Calculated properties

| Crystal | Symmetry | Case | Functional | Remark | Result |
|---|---|---|---|---|---|
| indium gallium oxide (amorphous, 1 In per 2 Ga) | - | O atom (bonded to 2 In and 1 Ga; 2.98 Å from the defect) at an O vacancy (charge +2; the missing O was bonded to 1 In and 2 Ga; nearest metals Ga at 1.7 Å, Ga at 2.0 Å, In at 2.5 Å, Ga at 3.0 Å and Ga at 3.0 Å) | DFT-r2SCAN | such values missed their lab check; a learned potential made the glass | quadrupole coupling C_Q of ¹⁷O 5.05 MHz; field-gradient asymmetry η 0.33 |
| oxygen interstitial near the interface between orthorhombic Hf₀.₅Zr₀.₅O₂(100) and amorphous SiO₂ | - | 0.1 Å into the orthorhombic Hf0.5Zr0.5O2 from interface 1, bonded to 2 Hf + 1 Zr at charge +1, bonded to 1 Hf + 1 Si + 1 Zr at charge -2 | DFT-HSE06 | one site in one model; the defect moves or rebonds away from this site | net spin moment (charge state 0) 0.00 μB; length of the O atom's shortest bond, to Hf (charge state 0) 2.041 Å; intrinsic atomic orbital (IAO) charge of the O atom (charge state 0) -0.79 e |
| Mo(C₆H₆)₂ on the (321) surface of molybdenum precovered with 6.6 CO species per nm² | - | 1.67 nm² cell | RPBE//rev-vdW-DF2 | the same calculation in rev-vdW-DF2 missed its lab check on clean surfaces; a bond is so stretched that an adsorbate may be little more than its pieces; an adsorbate's ring lies on the surface, and has nearly left its metal | change in adsorption energy from the clean surface (positive if weaker) 2.81 eV |
| SiO₂ layer on the (001) surface of silicon | - | added In atom (bonded to 1 H at 1.98 Å and 3 Si at 2.50 to 2.53 Å; 3.9 Å into the Si from the interface) at In on Si's site with added H (charge 0; 3.2 Å into the Si from the interface) in a stack | HSE06 ΔSCF | atoms' shifts narrowly missed their lab check; one small model of the interface | difference of the In 3d binding energy from that of gaseous InCl3 (the solid's counted from the valence band maximum of Si, and the gas's from the vacuum level) -9.72 eV |
| amorphous phase of In-Ga-Zn-O with 4:1:1 cation stoichiometry | - | In atom (bonded to 6 O at 2.09 to 2.24 Å), defect-free, quenched sample 6 | r2SCAN with semicore states | such values missed their lab check, which had only other elements; a learned potential made the glass | quadrupole coupling C_Q of ¹¹⁵In 73 MHz |
| distorted cubic TaN(100), bare, with adsorbed SiBr₄ | - | coverage 0.65 per nm², reacted: split into SiBr2 (on N and Ta) and 2 × Br (on Ta), 2 Br-Si bonds opened | vdW-DF2 | the same calculation in r2SCAN+rVV10 missed its lab check; the thin slab distorts; the surface is metastable, as it has a lower form; other products may be lower | reactive adsorption energy from the gas (negative if exothermic) -4.45 eV |
| (101) face of α-cristobalite (SiO₂) bearing 4.9 single silanols (≡Si–OH) per square nanometre | - | reaction O-Pd(acac)* + H2 → O-PdH* + Hacac (co-reactant's ligand exchange; following O-H* + Pd(acac)2 → O-Pd(acac)* + Hacac; the grafted Pd is bonded to one O and one OH of the surface), 1.63 nm² cell | HSE06-D3(BJ)//r2SCAN+rVV10 | - | calculated gap of the thin slab with its surface states (before the step) 4.13 eV; highest occupied level of the slab (before the step, relative to vacuum) -6.68 eV; lowest unoccupied level of the slab (before the step, relative to vacuum) -2.55 eV; calculated gap of the thin slab with its surface states (at the transition state) 2.78 eV; calculated gap of the thin slab with its surface states (after the step, with any gaseous product gone) 4.54 eV; highest occupied level of the slab (after the step, with any gaseous product gone, relative to vacuum) -7.00 eV |
| reconstructed fluorinated rutile TiO₂(110) surface exposing terminal and bridging F, following replacement of 2.6 O per nm² with 2 F each | - | 1.15 nm² cell | HSE06//r2SCAN+rVV10 | a rebuilt layer, which a real surface needn't reach; sensitive to the slab's thickness | highest occupied level of the slab's upper half (relative to vacuum) -10.05 eV; lowest unoccupied level of the slab's upper half (relative to vacuum) -5.59 eV |
| the product complex of the gas-phase protolysis MgCp2 + HI → MgCpI + CpH | - | singlet | ωB97X-D3(BJ) | - | H-C distance (bond that the reaction forms) 1.10 Å; H-C Mayer bond order (bond that the reaction forms) 0.90 |
| Rh (rhodium) | Fm3̄m | randomly distributed substitutional V on Rh sites, 2.9 per 100 lattice sites, atoms at rest, averaged over directions | LDA + Kubo-Greenwood on PBEsol geometries | - | residual resistivity 6.9 μΩ cm; residual resistivity per defect concentration 2.4 μΩ cm per % of sites |
| gaseous Al(NEtMe)3 | - | name: tris(ethylmethylamido)aluminium | binary-encounter-Bethe (BEB) theory on G0W0 levels//ωB97X-D3(BJ) | not checked against measurements | total electron-impact ionization cross section at 70 eV 38.1 Å²; total electron-impact ionization cross section at 100 eV 36.8 Å²; total electron-impact ionization cross section at 200 eV 28.9 Å²; total electron-impact ionization cross section at 500 eV 16.8 Å²; total electron-impact ionization cross section at 1000 eV 10.1 Å² |
| the gas-phase ligand exchange Ru(MeCp)2 + AlCl3 → Ru(MeCp)Cl + Al(MeCp)Cl2 | - | - | ωB97M-V//ωB97X-D3(BJ) | - | Eckart tunneling factor at the highest transition state (100 °C) 1; Eckart tunneling factor at the highest transition state (200 °C) 1; Eckart tunneling factor at the highest transition state (300 °C) 1; Eckart tunneling factor at the highest transition state (400 °C) 1 |
| dissociation of adsorbed SiH(CH₃)₂ into adsorbed Si(CH₃)₂ and H on Pt(111) | - | - | harmonic transition-state theory on r2SCAN+rVV10//rev-vdW-DF2 | the same calculation in rev-vdW-DF2 missed its lab check on barriers; no saddle was found on the path | log10 of the forward rate constant in s⁻¹ (200 °C) 12.8; log10 of the forward rate constant in s⁻¹ (300 °C) 12.9; log10 of the forward rate constant in s⁻¹ (400 °C) 13.0; log10 of the backward rate constant in s⁻¹ (300 °C, per site at unit coverages) 1.0 |
| gallium zinc oxide (amorphous, 2 Ga per 1 Zn) | - | Ga atom (with a share of the trapped electrons; neighbours O at 1.87, 1.92 and 1.98 Å; nearest metal Ga at 2.45 Å; 1.82 Å from the defect) at an O vacancy holding one H (charge -1; as H on metal; the missing O was bonded to 3 Ga; nearest metals Ga at 1.7 Å, Ga at 1.8 Å, Ga at 2.2 Å, Zn at 2.9 Å and Ga at 3.1 Å) | LAK on r2SCAN geometries | such values missed their lab check; a learned potential made the glass; metals trap two of the electrons | quadrupole coupling C_Q of ⁷¹Ga 25.4 MHz; field-gradient asymmetry η 0.80 |
| C diffusion along the Σ13 (320)[001] symmetric tilt grain boundary in fcc Cu | - | - | DFT-PBEsol | the same calculation in r2SCAN missed its lab check | activation energy including any defect formation (along [001]) 0.79 eV; activation energy including any defect formation (along [2-30]) 1.28 eV; activation energy in the easiest direction minus the bulk's -0.41 eV; activation energy in the easiest direction minus the bulk's, plus the segregation energy -1.14 eV |
| transition state of the gas-phase silylation Ni(Me-amd)2 + Si2H6 → Ni(Me-amd)(SiH3) + SiH3N(C(CH3)(NCH3))(CH3) | - | triplet path; Me-amd: N,N'-dimethylacetamidinate | ωB97X-D3(BJ) | - | Ni-N distance (breaking bond) 2.08 Å; Ni-N Mayer bond order (breaking bond) 0.44; Si-Si distance (breaking bond) 2.43 Å; Si-Si Mayer bond order (breaking bond) 0.74; Ni-Si distance (forming bond) 2.75 Å; Ni-Si Mayer bond order (forming bond) 0.25 |
| indium gallium oxide (amorphous, 2 In per 1 Ga) | - | O atom (bonded to 1 In and 2 Ga at 1.82 to 2.15 Å), defect-free, quenched sample 3 | LAK on r2SCAN geometries | such values missed their lab check; a learned potential made the glass | quadrupole coupling C_Q of ¹⁷O 5.52 MHz |
| cassiterite (tin dioxide) | - | Cd_Sn center, charge +1, spin 3/2, about C1 symmetry, nucleus: O with 2 Sn at 2.12 to 2.13 Å and 1 Cd at 2.31 Å, with the most spin, mean of 2 alike | r2SCAN on HSE06 geometries | - | quadrupole coupling eQVzz/h of ¹⁷O -8.83 MHz; net spin on the atom (in its Voronoi cell) 0.649 electrons |
| gaseous CuCl(NMe3)⁻ | - | doublet, in loosely held pieces, anion of: chloro(trimethylamine)copper | ωB97X-D3(BJ) | the ion is at best metastable | Hirshfeld charge on the Cu atom -0.35 e; Hirshfeld charge on the Cl atom -0.53 e; Hirshfeld spin population on the Cu atom 0.91; Hirshfeld spin population on the Cl atom 0.06 |
| PdSi (palladium monosilicide) | Pnma | MnP-type structure, axes b < a < c, in shear on (001) along [010], other stresses relaxed | DFT-r2SCAN | this method missed its lab check; the structure may change to another form before the highest stress; in r2SCAN an instability sets in before the peak | ideal shear strength (first peak of the true stress) 8.89 GPa; ratio of the ideal strength to the shear modulus 0.102 |
| reaction Ru(tmm)(CO)3* → Ru(CO)3* + tmm* on Ru(0001) precovered with 7.5 CO per nm² | - | 1.59 nm² cell, tmm: trimethylenemethane | r2SCAN+rVV10//rev-vdW-DF2 | the same calculation in rev-vdW-DF2 missed its lab check on clean surfaces' barriers; a lower path may have been missed; only an estimate, as no saddle converged | activation barrier from the adsorbed reactant 1.00 eV; energy of the transition state relative to the gas-phase reactant -2.21 eV |
| uptake of one F⁻ by [CeF₄(H₂O)₃]⁻ in aqueous solution, yielding [CeF₅]²⁻ + 3 H₂O | - | - | ωB97M-V/C-PCM//B3LYP-D4 with no outer waters | the same calculation in ωB97M-V/SMD missed its lab check | log10 of the binding constant at 25 °C 11.2 |
| amorphous phase of InGaZnO₄ (3 K/ps quench) | - | O atom (bonded to 1 In, 1 Ga and 1 Zn; 3.99 Å from the defect) at an O vacancy with one H 2.1 Å away (charge -1; as H on metal; the missing O was bonded to 2 In, 1 Ga and 1 Zn; the metals nearest to the vacant site are In at 1.3 Å, In at 2.1 Å, Ga at 2.3 Å, Zn at 2.7 Å and Ga at 3.4 Å) | DFT-r2SCAN | such values missed their lab check; a learned potential made the glass; metals trap two of the electrons, and in HSE06 such forms are almost never as stable as charge +1 | quadrupole coupling C_Q of ¹⁷O 3.64 MHz; field-gradient asymmetry η 0.67 |
| w-aluminum nitride | - | Y_Al-Nᵢ associate, charge +2, C1 symmetry, local vibrational mode: the only one, mainly a stretch of N-N | DFT-r2SCAN | - | harmonic wavenumber 1760 cm-1; harmonic wavenumber (¹⁵N in place of ¹⁴N at the defect's N) 1729 cm-1; harmonic wavenumber (¹⁵N in place of ¹⁴N at an N 1.20 Å from the defect's N) 1733 cm-1 |
| a C dangling bond (backed by three Si) with added OH near the interface of SiO2 on the polar faces of 4H-SiC | - | 0.9 Å into the 4H-SiC from interface 2, the C face, (000-1), of 4H-SiC against SiO2 | DFT-HSE06 | one site in one model; the site was built around H, so may be tight; a lower structure may be missing; its depth differs with its charge; not checked against measurements | binding energy (positive if bound) relative to a free OH radical (charge 0 before and after) 2.67 eV; binding energy (positive if bound) relative to a free OH radical (Fermi level at the VBM of 4H-SiC) 2.67 eV; binding energy (positive if bound) relative to a free OH radical (Fermi level at mid-gap of 4H-SiC) 2.67 eV; binding energy (positive if bound) relative to a free OH radical (Fermi level at the CBM of 4H-SiC) 1.39 eV |
| alpha-tin monoxide | - | Bi_Sn center | DD-RSH-CAM + a hydrogenic model with r2SCAN's band mass | an unsure finite-size correction; spin-orbit coupling matters here, and is left out; the host's gap may be too wide; this method missed its lab check | transition level above valence band (+1/0) 0.55 eV |
| sapphire (alumina) | - | Ru_Al center, charge 0, spin 1/2, about C3 symmetry, nucleus: O with 3 Al at 1.82 to 1.96 Å and 1 Ru at 2.01 Å, 2.01 Å from the atom with the most spin, mean of 3 alike | DFT-HSE06 | - | isotropic ¹⁷O hyperfine coupling a -2.88 MHz; axial ¹⁷O hyperfine coupling b (A∥ = a + 2b) -5.16 MHz; quadrupole coupling eQVzz/h of ¹⁷O -3.00 MHz; field-gradient asymmetry η 0.87; net spin on the atom (in its Voronoi cell) 0.028 electrons; net p spin on the atom (in its PAW sphere) 0.014 electrons |
| bare GaSb(110) | - | etch step CH3Cl(g) → CH3 (on 1 Sb) + Cl (on 1 Ga) (CH3Cl breaking its C-Cl bond), 1.58 nm² cell | r2SCAN+rVV10 | charges from the smooth valence density | Bader charge of the reacting Ga atom at the transition state 0.51 e; Bader charge of the reacting C atom at the transition state -0.16 e; Bader charge of the reacting Cl atom at the transition state -0.46 e |
| the aqueous cleavage of the Ge-O bond of Ge(OH)3-OGe(OH)3 (a cluster model of GeO2) by OH⁻ | - | no further explicit waters, etchant at 1 mol/L, associative path | ωB97M-V/C-PCM//B3LYP-D4 | this method missed its lab check; with so few waters the separated reactants lie too high, so the etchant seems too reactive | Gibbs energy of the reactant complex relative to the separated reactants (25 °C) -92.6 kJ/mol; Gibbs energy of the first transition state relative to the separated reactants (Ge-O forms and H transfer, 25 °C) -74.0 kJ/mol; Gibbs energy of the intermediate relative to the separated reactants (adduct, 25 °C) -115.2 kJ/mol; Gibbs energy of the second transition state relative to the separated reactants (Ge-O breaks, 25 °C) -84.8 kJ/mol; Gibbs energy of the product complex relative to the separated reactants (25 °C) -83.4 kJ/mol |
| Si(111), with one H on each top Si atom | - | ordered monolayer of the alkene C8H3F5 (Si-H* + R-CH=CH2 → Si-CH2CH2R*, R = pentafluorophenyl), 2.61 molecules per nm², 1 per cell | optB88-vdW on rev-vdW-DF2 geometries | this kind of calculation missed its lab check; such changes were mostly too negative | change in work function on coating (the step in the vacuum level, with no band bending) 0.86 eV |
| the aqueous cleavage of the Si-O bond of Si(CH3)2-O in the ring Si(CH3)2O(SiH2O)3 (a cluster model of a low-k organosilicate) by HF | - | 3 further explicit waters, etchant at 1 mol/L, associative path | ωB97M-V/C-PCM//B3LYP-D4 | this method missed its lab check; in ωB97M-V/SMD it lies below a neighboring minimum, so is no barrier from that side | Gibbs energy of the first transition state relative to the separated reactants (Si-F forms and 2 H transfers, 25 °C) 105.5 kJ/mol; Gibbs energy of the second transition state relative to the separated reactants (Si-O breaks and 2 H transfers, 25 °C) 101.0 kJ/mol |
| first TS of aqueous Si–C bond scission in the low-k OSG cluster model Si(OH)₃–CH₃ by HF | - | 6 further explicit waters, etchant at 1 mol/L, associative path; at this point: Si-F forms and H transfer | ωB97M-V/SMD//B3LYP-D4 | - | Si-C Wiberg bond order (bond to the leaving group) 0.80; intrinsic atomic orbital charge on the central Si 1.80 e; intrinsic atomic orbital charge on the leaving C -0.92 e; Si-F Wiberg bond order (forming bond) 0.23 |